DFT results

Crystal; Symmetry; Method; Volume per atom [Å3/atom]
lithium hafnium molybdenum nitride (Li₁₀Hf₂MoN₈); C2/m; r2SCAN; 9.8
intermetallic In₂Pb₄Sn; P1̄; r2SCAN+rVV10; 28.8